- gallium(III) antimonide, Pᵢ defect: r2SCAN+rVV10 (remark: the spin is unsure; a lower state may be missing) unpaired-spin count for q = +1 0.0, unpaired-spin count for q = 0 1, unpaired-spin count for q = -1 0.0, μ_P in the PAW sphere at defect charge state q = 0 0.17 Bohr magnetons
- amorphous Si₃N₄ surface with 4.3 NH₂ nm⁻² and 4.3 NH nm⁻², reaction N-H* + HfCp(NMe2)3 → N-Hf(C5H5)(NMe2)2* + HNMe2 (HfCp(NMe2)3 = (cyclopentadienyl)tris(dimethylamido)hafnium) at a full inhibitor layer of acetic acid (bound by AcOH + NH2* → C2H3O2* + NH3; 4.3 per nm²), less one molecule per cell,, cell footprint 1.16 nm², gas pressure set to 10 Pa: transition-state theory on rev-vdW-DF2//r2SCAN+rVV10 (remark: not checked against measurements; its edge-sharing tetrahedra may be unusually reactive; one patch of a glass that a learned potential made; the slab has a lower form; with estimated vibrations) log10 of the net rate per site in s⁻¹ at 150 °C, ignoring competing reactions -13.9, log10 of the net rate per site in s⁻¹ at 250 °C, ignoring competing reactions -12.2, log10 of the net rate per site in s⁻¹ at 350 °C, ignoring competing reactions -11.0
- gaseous GeH(OMe)3⁺, doublet, cation of: trimethoxygermane: ωB97X-D3(BJ) zero-point energy EZP 3.596 eV
- orthorhombic antipolar ZrO₂ (space group No. 61, Pbca) containing cerium on 6.25% of its cation sites, lattice-matched to the polar phase's (111) plane under +2% biaxial strain, own minimum-energy orientation, cation disorder from a single Zr₃₀Ce₂O₆₄ SQS: r2SCAN+rVV10 effective coordination number of Ce 6.8, mean bond length at Ce sites 2.286 Å, effective coordination number of Zr 6.8, mean bond length at Zr sites 2.166 Å, effective coordination number of O 3.4, mean bond length at O sites 2.170 Å
- the reaction Al(CH3)3* → Al(CH3)2* + CH3* on Al/Ni-terminated NiAl(110) precovered with 1.2 iPr-amd per nm², 1.64 nm² cell, iPr-amd: N,N'-diisopropylacetamidinate: harmonic transition-state theory on optB88-vdW//rev-vdW-DF2 (remark: the same calculation in rev-vdW-DF2 missed its lab check on clean surfaces' barriers; the saddle has no imaginary mode on a rigid slab; may be too fast, as any rise to the separated fragments isn't counted) 200 °C forward rate constant, log10(k/s⁻¹) 9.9, 300 °C forward rate constant, log10(k/s⁻¹) 10.4, 400 °C forward rate constant, log10(k/s⁻¹) 10.8, log10 of the probability of reaction per impinging gas molecule at 300 °C, provided the layer does not block it -3.2
- titanium monoarsenide in P6₃/mmc, geometry optimized at the r²SCAN level: r²SCAN areal ballistic conductance for transport normal to the (0001) plane 0.254 ×10¹⁵ S/m², areal ballistic conductance for transport normal to the (101̄0) plane 0.334 ×10¹⁵ S/m², areal ballistic conductance for transport normal to the (112̄0) plane 0.343 ×10¹⁵ S/m², areal ballistic conductance for transport normal to the (101̄1) plane 0.331 ×10¹⁵ S/m²
- Mo(CO)₆ on the bare Ta-terminated θ-TaN(0001) surface, not dissociated, surface concentration 1.12E14 cm-2: r2SCAN+rVV10 (remark: the program warned about an electronic state; partly dissociated, with a bond stretched by over 18%; the surface is metastable, as it has a lower form; at best metastable, as a reacted form is lower in r2SCAN+rVV10) E_def(surface) 1.00 eV, distortion energy of the adsorbate, E_dist,ads 12.74 eV, interaction energy of the deformed adsorbate and surface -22.09 eV, non-local dispersion part of the adsorption energy -1.19 eV
- reaction Ir(C2H4)2Cp(g) + 5/2 HCHO(g) → Ir(s) + 9/2 C2H4(g) + 5/2 CO(g): CCSD(T) with measured sublimation enthalpies reaction enthalpy ΔH at T = 298 K 0.16 eV
- hydroxylated m-ZrO₂(1̄11) with 4.5 bridging OH/nm², reaction OH* + Hacac → acac* + H2O (Hacac = acetylacetone (enol)), 1.33 nm² supercell: optB88-vdW//r2SCAN+rVV10 (remark: not checked against measurements) adsorbed-product state energy with respect to the isolated reactants -1.45 eV, energy of the separated products relative to the separated reactants -0.40 eV, net reaction energy with reactants and products at infinite separation and the surface annealed -0.56 eV, E_des of the gaseous product 1.05 eV
- diamond (carbon), Tiᵢ defect: HSE06 (remark: a lower state may be missing; this method missed its lab check) most positive stable charge state 2 e, minimum stable charge state -2 e
- diamond cubic Si in Fd-3m, Al on Si's site next to N on Si's site, charge -1, spin 1/2, about Cs symmetry, nucleus: Si with 4 Si at 2.35 to 2.36 Å, 3.77 Å from the atom with the most spin: DD-PBE0 on HSE06 geometries (remark: the isotropic part lacks core polarization) isotropic hyperfine interaction with the ²⁹Si nucleus -29.5 MHz, ²⁹Si anisotropic hyperfine parameter b (with A∥ = a + 2b) -3.34 MHz
- gas-phase reaction MoO2Br2 + HOSiH2OSiH2OH → MoO(OSiH2OSiH2OH)(OH)Br2, second reactant: a molecular model of a pair of neighbouring silanols; surface modeled: silica: ωB97X-D3(BJ) (remark: another of the model's groups binds in the highest saddle, which may lie too low) entropy of activation at 298 K with respect to the free reactants (singlet channel, 1 bar standard state) -218.2 J/(mol K), ΔZPE‡ (singlet, relative to separated reactants) -3.5 kJ mol⁻¹
- a-GaZnO (Ga:Zn = 5:1), O atom (bonded to 2 Ga and 1 Zn; 3.69 Å from the defect) at interstitial H (charge +1; as a hydroxyl; nearest metals Ga at 2.5 Å, Ga at 2.5 Å, Zn at 2.6 Å, Zn at 2.9 Å and Ga at 3.1 Å): r²SCAN (remark: not checked against measurements; a learned potential made the glass; without the cell's charged background, about 0.2 eV higher per unit of positive charge; with the core hole its sign may differ) O 1s binding energy shift in the initial-state approximation, relative to the O mean in the pristine film -0.33 eV, change in the atom's initial-state O 1s binding energy on introducing the defect 0.09 eV
- bare Ru(0001), bis(ethylcyclopentadienyl)ruthenium adsorbed on a full inhibitor layer of HCOOH (bound by HCOOH → CHO2* + ½ H2; 7.6 per nm²), 1.57 nm² cell: r2SCAN+rVV10 d(H_mol···O_inh), shortest 2.27 Å, height of the precursor Ru atom above the topmost heavy atom of the undisturbed layer 3.7 Å, total Bader charge of the adsorbed molecule 0.02 e
- pristine (001) facet of m-HfO₂, surface O atom (bonded to 2 Hf, and to Mo of the adsorbate; 0.1 Å above the adsorbate-free surface's top heavy atom) beside intact adsorbed MoO2Cl2, surface coverage 0.95 nm⁻²: r2SCAN ΔSCF on r2SCAN+rVV10 geometries (remark: its lab check passed, but had no case like this; the surface is metastable, as it has a lower form; partly dissociated, with a bond stretched by over 18%; at best metastable, as a reacted form is lower; a bond of the surface opens) O 1s XPS peak position on a binding-energy scale zeroed at the adsorbate-free surface's vacuum level and calibrated with one measured line 535.92 eV, oxygen 1s core-electron binding energy shift (ΔCEBE) from the same level in the substrate -0.13 eV, initial-state contribution to the O 1s core-level shift relative to the substrate peak 0.09 eV, relaxation contribution to the O 1s chemical shift with respect to the substrate peak -0.22 eV
- H₂ adsorbate on clean α-quartz SiO₂(0001), siloxane-terminated, not dissociated, surface concentration 0.70E14 cm-2: RPBE-D3//r2SCAN+rVV10 (remark: not checked against measurements) adsorption energy, negative when adsorption is favourable -0.08 eV
- ordered Hf₀.₅Zr₀.₅O₂ in Pc, V_O–V_Hf, polar orthorhombic phase, Hf and Zr in alternate (001) planes, charge -3, spin 1/2, on the O site with 2 Hf and 1 Zr at a mean 2.11 Å, about C1 symmetry, nucleus: Zr with 7 O at 2.04 to 2.28 Å, 3.55 Å from the atom with the most spin: PBEsol on HSE06 geometries (remark: hardly checked against measurements for such a metal; the orbital term is left out, and may be large; the isotropic part lacks core polarization) axial hyperfine parameter b of ⁹¹Zr (defined by A∥ = a + 2b) 0.81 MHz
- oxygen vacancy (V_O) close to the interface between amorphous Al₂O₃ and amorphous InGa₃Zn₂O₈, 6.7 Å into the amorphous InGa3Zn2O8 from interface 2, total charge +1, reaction: H in the O vacancy → the vacancy + H on a nearby anion: r2SCAN + transition-state theory with a kT/h prefactor (remark: one path at one site in one model; an end point may not be fully relaxed; more than one step, with one saddle converged; not checked against measurements) log10 of the ZPE-corrected forward rate constant in s⁻¹ at 125 °C -2.2, log10 of the ZPE-corrected forward rate constant in s⁻¹ at 400 °C 4.2
- pair of neutral He atoms in vacuum, lowest electronic state found, relative to the separated-atom limit: scalar-relativistic r2SCAN (remark: this method missed its lab check on noble gases' repulsion below 80 eV) interaction energy at a separation of 0.25 Å 88.20 eV, interaction energy at a separation of 0.3 Å 65.23 eV, interaction energy at a separation of 0.35 Å 50.82 eV, interaction energy at a separation of 0.4 Å 40.57 eV, interaction energy at a separation of 0.45 Å 32.94 eV, interaction energy at a separation of 0.5 Å 27.07 eV
- OH-terminated wz-CoO(0001), 5.7 bridge-bonded OH per nm², a model for cobalt's native oxide, bis(ethylcyclopentadienyl)ruthenium adsorbed on a full inhibitor layer of aniline (bound by aniline + OH* → C6H6N* + H2O; 3.6 per nm²), less one molecule per cell,, 1.40 nm² supercell: r2SCAN+rVV10 (remark: not checked against measurements; includes a rearrangement of the surface; the reference layer relaxed to a lower form) energy change on adsorption of the intact molecule (negative if bound) -1.09 eV
- gas-phase EI fragmentation pathway FeBr(CO)₃ + e⁻ → Fe(CO)₃ + Br⁺ + 2e⁻: B2GP-PLYP-D3(BJ)//ωB97X-D3(BJ) (remark: not checked against measurements; a ground state's spin is unsure; spin-contaminated) minimum energy thermochemically required for the reaction at 0 K 14.76 eV
- second transition state in the aqueous cleavage of the Si-C bond of Si(OH)3-CH2SiH3 (a cluster model of SiC or SiCO) by acid hydrolysis with H3O⁺, 4 further explicit waters, etchant at 1 mol/L, direct path with no adduct; at this point: Si-O forms, Si-C breaks and H transfer: B3LYP-D4/C-PCM r(Si–C_leaving) 2.272 Å, modulus of the imaginary frequency ωi 115 cm⁻¹, d(Si–O) of the forming bond 3.040 Å, attack angle relative to the bond to the leaving group 177 °
- a-InZnO (In:Zn = 5:1), O atom (neighbours In at 2.10 Å (which has 5 O), In at 2.13 Å (5 O), In at 2.14 Å (5 O), Zn at 2.41 Å (5 O); 2.88 Å from the defect) at an O vacancy holding one H (charge +1; as H on metal; the missing O was bonded to 4 In; nearest metals In at 2.0 Å, In at 2.2 Å, In at 2.8 Å, In at 3.0 Å and In at 3.6 Å): r²SCAN (remark: such values missed their lab check; a learned potential made the glass) ¹⁷O NMR quadrupolar coupling parameter C_Q 5.37 MHz, quadrupolar asymmetry 0.54
- gaseous IrCp(C4H6), name: (butadiene)(cyclopentadienyl)iridium: PBE0-D3(BJ)//ωB97X-D3(BJ) (remark: not checked against measurements; the ion is at best metastable) EA (adiabatic, to the rearranged anion) -0.73 eV, vertical detachment energy of the isomerized anion 1.34 eV
- the aqueous cleavage of the Si-Sn bond of SiF3-SnH3 (a cluster model of SiGeSn) by water, 3 further explicit waters, in pure water, associative path: DLPNO-CCSD(T)/CBS//B3LYP-D4 plus ωB97M-V/SMD solvation (remark: this method missed its lab check) Gibbs free energy of association of the separated reactants into the reactant complex at 25 °C 26.9 kJ mol⁻¹, first transition-state free energy referenced to the reactants at infinite separation (silicon–oxygen bond formation, 25 °C) 36.3 kJ mol⁻¹, ΔG for forming the first intermediate, an adduct, from the separate reactants at 25 °C 26.4 kJ mol⁻¹, G(INT2, adduct) − G(separated reactants) at 25 °C 29.8 kJ mol⁻¹, Gibbs free energy change from the isolated reactants to transition state 3 (silicon–tin bond scission) at 25 °C 65.4 kJ mol⁻¹, ΔG(isolated reactants → IM3) at 25 °C (bond broken and new group on the center in IM3) 37.6 kJ mol⁻¹
- amorphous In-Ga-Zn-O (In:Ga:Zn = 2:1:3), In atom (bonded to 6 O at 2.11 to 2.52 Å), pristine, quenched model 1: HSE06 on r2SCAN geometries (remark: such values missed their lab check, which had only other elements; a learned potential made the glass; the sign means little, as η is near 1) ¹¹⁵In quadrupole coupling C_Q (eQV_zz/h) -194 MHz
- Hf(HBr)(NH)Br₃ on Hf/N-terminated HfN(100): optB88-vdW//rev-vdW-DF2 (remark: the same calculation in rev-vdW-DF2 missed its lab check; the program warned about an electronic state) ΔEf [Hf(s), HBr(g), NH₃(g), H₂(g) reference] -10.09 eV
- pristine copper (111) substrate, C atom (bonded to H, N and C; one of 2 alike) of intact adsorbed pyridine, surface coverage 1.14 nm⁻²: r2SCAN ΔSCF on r2SCAN+rVV10 geometries (remark: not checked against measurements) core-level C 1s binding-energy shift (relative to C bonded to H, N and C in gaseous pyridine, after adding the adsorbate-free surface's work function) -1.15 eV, initial-state part of the C 1s shift (relative to C bonded to H, N and C in gaseous pyridine, after adding the adsorbate-free surface's work function) 1.75 eV, final-state (screening) part of the C 1s shift (relative to C bonded to H, N and C in gaseous pyridine, after adding the adsorbate-free surface's work function) -2.90 eV
- clean (110) surface of tungsten, reaction C6H6N* + NH3 → aniline + NH2* at a full inhibitor layer of aniline (bound by aniline → C6H6N* + ½ H2; 2.0 per nm²), cell footprint 1.48 nm², gas pressure set to 10 Pa: transition-state theory on r2SCAN+rVV10 (remark: this method missed its lab check on layers' densities and losses; a higher saddle may lie on the way; the reference surface relaxed to a lower form) Arrhenius activation energy at 250 °C, relative to the adsorbed state 0.51 eV, log10(A / s⁻¹) for the reaction from the adsorbed state at 250 °C 12.0, lg(k/s⁻¹) for the reaction starting from the adsorbed state, 250 °C 7.1, log10(k_rev/s⁻¹) at 250 °C 12.9, log10 of the reactive sticking probability at 250 °C -15.8
- aluminium arsenide in F4̄3m, Si on As's site at the intrinsic stacking fault on (111), net charge -1 e: HSE06 on r2SCAN geometries (remark: not checked against measurements) dopant segregation energy at the site closest to the fault plane, taken from the side of the polar fault with the lower dopant energy, negative values meaning segregation is favored 0.022 eV, minimum segregation energy over sites near the planar fault, for the side of the polar fault on which the defect has the lower energy, negative if bound to the fault -0.004 eV
- an isolated pair of neutral Sr and Hf atoms, lowest electronic state found, head-on collision, by centre-of-mass energy: scalar-relativistic r2SCAN (remark: not checked against measurements; lacks spin-orbit coupling, which matters here) minimum interatomic separation R_min in a collision at 1 eV 2.290 Å, minimum interatomic separation R_min in a collision at 3 eV 2.057 Å, minimum interatomic separation R_min in a collision at 10 eV 1.764 Å, minimum interatomic separation R_min in a collision at 30 eV 1.485 Å, minimum interatomic separation R_min in a collision at 100 eV 1.187 Å
- Zr₃Al in Pm3̄m, 0.2 atomic percent excess aluminum: RPBE + transition-state theory with r2SCAN vibrations (remark: the same calculation in r2SCAN missed its lab check on diffusion in compounds; leaves out a mechanism that could be faster; a lower path may exist) local Arrhenius slope −kB ∂ln D/∂(1/T) at 300 °C for net-transport, non-tracer D of whole formula units 2.69 eV, log10[Df.u. (cm² s⁻¹)] for net mass transport of complete formula units, not tracer diffusion, at 100 °C -39.1, log10[Df.u. (cm² s⁻¹)] for net mass transport of complete formula units, not tracer diffusion, at 300 °C -26.4, log10[Df.u. (cm² s⁻¹)] for net mass transport of complete formula units, not tracer diffusion, at 400 °C -22.9